Computed values

Within HSE06 hybrid DFT, a (10-1)-oriented surface of monoclinic ScBiSe3 in P2_1/m (Se termination above Se and Sc, from the bulk band edges) is found to have a valence band maximum below the vacuum level of 5.81 eV.
Within HSE06 hybrid DFT, a (112)-oriented surface of monoclinic SrSiAs2O8 in C2/m (O termination above O and As, from the bulk band edges) is found to have a valence band maximum below the vacuum level of 9.49 eV.
A (001)-oriented surface of triclinic WCu2O4 in P-1 (a half-occupied layer of Cu termination above CuO, from the bulk band edges) was studied in r2SCAN meta-GGA, where its valence band maximum below the vacuum level equals 5.32 eV.
Within r2SCAN meta-GGA, a (110)-oriented surface of tetragonal Mg2B24C in P-4n2 (a half-occupied layer of B termination above 2 B, from the bulk band edges) is found to have a valence band maximum below the vacuum level of 6.55 eV.